RPBE run on W at the Σ5 (210)/[001] symmetric tilt GB in body-centred cubic Mo, one segregated atom for every 0.89 nm² of boundary (remark: the same calculation in r2SCAN missed its lab check) finished: segregation energy from a substitutional site in bulk Mo (negative if bound) (most stable site) = -0.01 eV
PBEsol run on interfacial Zn at coincident Mo(001)/TiN(001), 1 solute per 0.79 nm², 8:9 surface unit cell match, twist angle 45°, TiN strain -0.7% and -0.7% (remark: not checked against measurements; an idealized interface, with no sites tried inside the TiN) finished: segregation energy from a substitutional site in bulk Mo (negative if bound) (most stable site) = -1.75 eV
r2SCAN run on P at the Mo/SiO2 coincidence phase boundary, (110) plane of Mo against the O-terminated (0001) plane of α-quartz SiO2, solute on the most compressed Mo site, one per 1.19 nm², 17:6 cell match, 4.7° rotation, SiO2 strain -0.9% and -4.3% (remark: not checked against measurements; an idealized interface, with no sites tried inside the SiO2; the partner has distorted) finished: segregation energy from a substitutional site in bulk Mo (negative if bound) = -1.32 eV